At the DFT (PBEsol) level, MnFe2 in P-3m1, No. 164 (remark: not the ground state) shows a density of states within about 0.2 eV of the Fermi energy of 1.498 states/eV per atom, an average band velocity magnitude at EF of 3.078 10⁵ m/s, a spin polarization around the Fermi energy of -10.93 % and a max. atomic spin moment ms of 0.767 μ_B.
At the PBE+D3(BJ) level, PtPdTe2Se2 in Pm shows a density of states within about 0.2 eV of the Fermi energy of 0.429 states/eV per atom.
At the DFT (PBE) level, the AlFeCo2(110) surface in Fm-3m, No. 225 (d_slab = 6.0 Å) shows an E_vac − EF of 4.75 eV.
At the r2SCAN+rVV10 level, HfZrSi2O8 in I-4m2 shows a computed Eg of 5.24 eV.
At the r2SCAN meta-GGA level, a two-dimensional (2D) nanosheet of 2H-WSSe (2L) shows a CBM effective mass of 0.33 m0.
At the r2SCAN meta-GGA level, Cl substituting for O (site 4 of 4) in Ba2SrHf3O9 in Cmmm (1 in 18) (remark: doubtful) shows a net spin magnetic moment per cell of 0.184 μ_B and a max. atomic spin moment ms of 0.009 μ_B.
According to DFT (PBE), the Sn2AuNi(11-20) surface in P-3m1, No. 164 (d_slab = 6.3 Å) has a γ_surf of 0.83 J/m².
According to DFT (PBE), a Ca substitutional on Sc (site 2 of 2) in ordered Sc0.8In0.2N in R-3m, No. 166 (Ca doping level: 25%) (remark: doubtful) has a net spin magnetic moment per cell of 0.480 μ_B and a max. atomic spin moment ms of 0.251 μ_B.